Within r2SCAN on HSE06 geometries, a defect pair of an O atom occupying a C lattice site and a N atom occupying a C lattice site in 4H-SiC (No. 186) (4H polytype, charge 0, spin 1/2, on the hexagonal site of C and the quasi-cubic site of C, about Cs symmetry, nucleus: C with 4 Si at 1.87 Å, 1.87 Å from the atom with the most spin, mean of 2 alike) (remark: this charge is never the stable one; in a test radical the isotropic part was over 25% off the all-electron value) is found to have an isotropic ¹³C hyperfine coupling a of 17.8 MHz and an axial ¹³C hyperfine coupling b (A∥ = a + 2b) of 3.11 MHz.
Within DD-PBE0 on HSE06 geometries, the C self-interstitial in diamond (C) (charge +1, spin 1/2, about D2 symmetry, nucleus: C with 4 C at 1.50 to 1.55 Å, 3.53 Å from the atom with the most spin, mean of 4 alike) is found to have an isotropic ¹³C hyperfine coupling a of 9.64 MHz, an axial ¹³C hyperfine coupling b (A∥ = a + 2b) of 1.20 MHz and a net spin on the atom (in its Voronoi cell) of 0.009 electrons.